Crystal & System & Functional & Remark & Result \\
\hline
elementary step SiHOC(CH3)(CHC(CH3)(O))* → SiOC(CH3)(CHC(CH3)(O))* + H* over the Co/Si-terminated CoSi2(110) slab & - & RPBE//rev-vdW-DF2 & not checked against measurements & reaction energy with each species adsorbed separately -0.10 eV \\
the reaction HCOOH* → HCO* + OH* on Rh(111) precovered with 1.3 acac per nm² & 1.57 nm² cell, acac: acetylacetonate & optB88-vdW//rev-vdW-DF2 & not checked against measurements & reaction energy with each species adsorbed separately -0.07 eV \\
decomposition of SiBrN(CH3)2* into N(CH3)2* + SiBr* on the Si-terminated (021) facet of TiSi2 in the C49 structure (cell axes a < c < b) & - & RPBE//rev-vdW-DF2 & not checked against measurements & reaction energy with each species adsorbed separately -0.32 eV \\
clean Si0.5Ge0.5(100) p(2×2) with asymmetric dimers & etch step (*Ge)(*GeBr)(*Si)SiBr → (*Ge)(*Si)SiBr2 + *Ge (Br moving from its neighbour; once the site has reacted with 1 Br2), lateral cell size: 1.22 nm² & HSE06-D3(BJ)//r2SCAN+rVV10 & not checked against measurements; one random arrangement of the alloy; other bonds change too & reaction energy (to the product, at the best site found) 2.45 eV \\
Ge(110) with a monolayer of H (one on each outermost Ge atom) & etch step (*Ge)(*GeH)2Ge• + PF5(g) → (*Ge)(*GeH)2GeF + PF4(g) (the dangling bond taking F from PF5), lateral cell size: 1.36 nm² & RPBE//r2SCAN+rVV10 & not checked against measurements & overall reaction energy (isolated reactants to isolated products) 0.47 eV; energy of the adsorbed products relative to the separated reactants 0.54 eV; desorption energy of the gas-phase product -0.07 eV \\
hfac ligand transfer from BH2OC(CF3)(CHC(CF3)(O))* to the Ir(111) surface to give BH2* & hfac: hexafluoroacetylacetonate & optB88-vdW//rev-vdW-DF2 & not checked against measurements; a bond is so stretched that an adsorbate may be little more than its pieces; a lower, chelated state may have been missed & reaction energy with each species adsorbed separately 0.45 eV \\
Pt(111) surface step *Pt(acac)2 + *O → *Pt(CH3C(O)CHC(CH2)O)(acac) + *OH & acac: acetylacetonate & optB88-vdW//rev-vdW-DF2 & this method puts whole depositions too far uphill & reaction energy with each species adsorbed separately -0.22 eV \\
reaction HI* → H* + I* on Ru/Si-terminated CsCl-type RuSi(110) precovered with 5.1 I per nm² & periodic surface cell of 0.97 square nanometres & rev-vdW-DF2 & not checked against measurements; the layer rearranges into a higher form than its reference, and a lower one may exist & reaction energy with each species adsorbed separately -0.30 eV \\
OH-terminated amorphous InGaZnO4 (6.9 OH nm⁻²) & reaction OH* + H2S → SH* + H2O (surface group's replacement), computational cell spanning 1.16 nm^2 & rev-vdW-DF2//r2SCAN+rVV10 & not checked against measurements; one patch of a glass that a learned potential made; other bonds change too & overall reaction energy ΔE (isolated reactants → isolated products) -0.08 eV; ΔE (separated reactants → adsorbed products, before desorption) -1.03 eV; gaseous product desorption energy 0.95 eV \\
LiF (100) surface & ligand transfer F* + SiHCl(CH3)2 → H* + SiFCl(CH3)2, which hands H to a top Li atom (originally bonded to 5 F), in-plane supercell area: 1.18 nm2 & rev-vdW-DF2//r2SCAN+rVV10 & not checked against measurements; a surface atom is also pulled from its site; the product has a lower form & overall reaction energy, separated reactants to separated products 2.98 eV; E_des of the gaseous product 0.69 eV \\
the reaction SiH2Cl* → SiHCl* + H* on Si/Ti-terminated Ti5Si3(0001) & - & rev-vdW-DF2 & not checked against measurements; the program warned about an electronic state & reaction energy with each species adsorbed separately -0.84 eV \\
In2O3 glass & reaction In-O + H2S → In-SH + H-O of one molecule with one In-O bond, lowest-lying among such bonds considered & r2SCAN+rVV10 & this method missed its lab check on reaction energies; a learned potential made the glass; the search is unsure in glasses with a metal; includes a lasting rearrangement of the glass & reaction energy ΔE referenced to the isolated molecule and the bare glass, negative if favorable 0.82 eV \\
dissociation of adsorbed MoO(OH)Cl2 into adsorbed MoOCl2 and OH on the (110) surface of tetragonal MoSi2, Mo/Si-terminated & - & rev-vdW-DF2 & this method puts whole depositions too far uphill & reaction energy with each species adsorbed separately 0.05 eV \\
reaction SiH3Cl* → SiH3* + Cl* on Si-terminated IrSi(011) (axes b < a < c) precovered with 2.5 CH2CHCH2 per nm² & periodic surface cell of 1.57 square nanometres & rev-vdW-DF2 & not checked against measurements & reaction energy with each species adsorbed separately -1.49 eV \\
the reaction CH3O* → CH3* + O* on Al-terminated D023-ZrAl3(110) & - & optB88-vdW//rev-vdW-DF2 & not checked against measurements & reaction energy with each species adsorbed separately -1.06 eV \\
the reaction SiH3Cl* → SiH2Cl* + H* on Sc/Si-terminated ScSi(010) (axes c < a < b) & - & r2SCAN+rVV10//rev-vdW-DF2 & not checked against measurements & reaction energy with each species adsorbed separately -0.54 eV \\
MgAl2O4 glass & reaction Mg-O + HF → Mg-F + H-O of one molecule with one Mg-O bond, attack at Mg in 4-fold O coordination, breaking a typical 2.09 Å bond to O, which has 2 Al and 2 Mg nearest neighbors and bond angles of 84°, 102° and 129° with that bond & PBE0-D3(BJ) on r2SCAN+rVV10 geometries & the same calculation in r2SCAN+rVV10 missed its lab check on reaction energies; a learned potential made the glass; other bonds change too; the search is unsure in glasses with a metal; the molecule falls apart with no barrier & reaction energy ΔE referenced to the isolated molecule and the bare glass, negative if favorable -0.83 eV \\
the reaction Al(N(CH3)2)Cl2* → AlCl2* + N(CH3)2* on Al/Ru-terminated RuAl(110) & - & RPBE//rev-vdW-DF2 & this method puts whole depositions too far uphill & reaction energy with each species adsorbed separately 0.44 eV \\
amorphous SiO2 with 4.1 OH per nm² & reaction O-H* + O-SiI3* → (O)2SiI2* + HI (later ligand exchange; following O-H* + SiI4 → O-SiI3* + HI; the grafted Si is bonded to one O of the surface), 1.45 nm² cell & r2SCAN+rVV10 & not checked against measurements; one patch of a glass that a learned potential made & E_rxn to fully separated products 0.39 eV; reaction energy ΔE before by-product desorption, products adsorbed 0.06 eV; product desorption energy 0.33 eV \\
loss of one N atom from adsorbed CHCHN to the surface, forming C2H2* and N*, on Al-terminated Ni2Al3(10-11) & - & RPBE//rev-vdW-DF2 & not checked against measurements & reaction energy with each species adsorbed separately -0.97 eV \\
reaction Zr(MeCp)2(CH3)* → Zr(MeCp)(CH3)* + (MeCp)* on Si-terminated ZrSi2(021) (axes c < a < b) & - & rev-vdW-DF2 & this method puts whole depositions too far uphill & reaction energy with each species adsorbed separately -0.37 eV \\
silicon (100)-(2×1) with a single fluorine on each dimer atom & etch step (*Si)SiF3 + Cl(g) → *Si• + SiClF3(g) (Cl• breaking the last Si-Si back bond; once the site has reacted with 2 F2), in-plane supercell area: 1.18 nm2 & HSE06-D3(BJ)//r2SCAN+rVV10 with a CCSD(T) cluster correction & not checked against measurements; its electronic state is in doubt; without the halogen atom's spin-orbit coupling & reaction energy before product desorption, relative to the separated reactants -2.77 eV \\
Ru(10-10) with a terrace Cl coverage of 6.5 nm⁻² & etch step *RuO3 + *Cl → RuO3Cl(g) (the Ru is an adatom, and takes Cl from the terrace), in-plane supercell area: 0.92 nm2 & RPBE//r2SCAN+rVV10 & not checked against measurements; its electronic state is in doubt; r2SCAN+rVV10's magnetism here may be an artefact; the open-shell product is less sure & energy of reaction with the products at infinite separation 2.64 eV; E_des of the gaseous product 2.95 eV; desorption energy of the gas-phase product from its most stable adsorbed configuration found 3.16 eV \\
surface reaction AlH(CH3)2(ads) → Al(CH3)2(ads) + H(ads) on Al/Ir-terminated IrAl(110) initially covered with 7.8 Cl adatoms per nm² & periodic surface cell of 1.02 square nanometres & optB88-vdW//rev-vdW-DF2 & this method puts whole depositions too far uphill; an adsorbed state may be short-lived; it may split as it lands & reaction energy with each species adsorbed separately -0.48 eV \\
β-Si3N4(0001) with NH2 at 6.0 × 10¹⁴ cm⁻² and NH at 6.0 × 10¹⁴ cm⁻² & reaction N-SiH2(NHtBu)* + H → N-SiH(NHtBu)* + H2 (hydrogen abstraction by a radical; following N-H* + SiH2(NHtBu)2 → N-SiH2(NHtBu)* + tBuNH2; the grafted Si is bonded to one NH of the surface), computational cell spanning 1.50 nm^2 & HSE06-D3(BJ)//r2SCAN+rVV10 with a ωB97M-V cluster correction & not checked against measurements & overall reaction energy ΔE (isolated reactants → isolated products) -0.44 eV; ΔE (separated reactants → adsorbed products, before desorption) -0.49 eV; gaseous product desorption energy 0.05 eV \\
the reaction AlI3* + CuCl* → AlClI3* + Cu* on Al/Cu-terminated η2-CuAl(001) (axes b < c < a) & - & optB88-vdW//rev-vdW-DF2 & this method puts whole depositions too far uphill & reaction energy with each species adsorbed separately 0.22 eV \\
hydrogenated amorphous silicon carbonitride (SiCN:H) with 21% H (modelled as Si46N32C26H28) & reaction Si-H + H2 → Si-H + H2 of one molecule with one Si-H bond, at one 1.46 Å bond picked for a low product, with the attacked Si bonded to 1 H, 2 N and 1 C, and the leaving H to 1 Si & PBE0-D3(BJ) on r2SCAN+rVV10 geometries & the same calculation in r2SCAN+rVV10 missed its lab check on reaction energies; the glass is a bond-switching model; this glass's gap and easiest reactions may be those of defects; an exchange, so it measures only a rearrangement of the glass & ΔE_r (free gas + empty glass → reacted glass + free gaseous byproduct, < 0 if favorable) 0.00 eV \\
amorphous HfAl2O5 & reaction Hf-O + NH3 → Hf-NH2 + H-O of one molecule with one Hf-O bond, mean over 3 typical bonds & r2SCAN+rVV10 & this method missed its lab check on reaction energies; a learned potential made the glass; the search is unsure in glasses with a metal; at some sites the attacked bond doesn't fully break & reaction energy ΔE referenced to the isolated molecule and the bare glass, negative if favorable 1.74 eV \\
reaction cyclo[C(C)CHCHCHCH]* → CHCHC(C)CHCH* on Si-terminated HfSi(210) (axes b < c < a) & - & optB88-vdW//rev-vdW-DF2 & not checked against measurements & reaction energy with each species adsorbed separately 0.57 eV \\
loss of one Cl atom from adsorbed SiClI3 to the surface, forming SiI3* and Cl*, on Si-terminated Mo5Si3(110) & - & RPBE//rev-vdW-DF2 & not checked against measurements & reaction energy with each species adsorbed separately -0.11 eV \\
the reaction HCHO* → CH2* + O* on Mo(110) precovered with 10.7 F per nm² & 1.12 nm² cell & RPBE//rev-vdW-DF2 & not checked against measurements; the layer rearranges into a higher form than its reference, and a lower one may exist; the layer has a lower arrangement that the search missed & reaction energy with each species adsorbed separately -1.29 eV \\
InN(0001) with adsorbed H & reaction NH2(g) + H* → NH3(g) (abstraction by a radical) at a surface In atom, fractional H surface coverage 0.75, slab supercell with 1.30 nm² surface area per side & RPBE//r2SCAN+rVV10 & not checked against measurements; its electronic state is in doubt & reaction energy ΔE, separated reactants → separated products -2.43 eV; reaction energy ΔE, separated reactants → adsorbed products (before desorption) -3.31 eV; product desorption energy 0.88 eV \\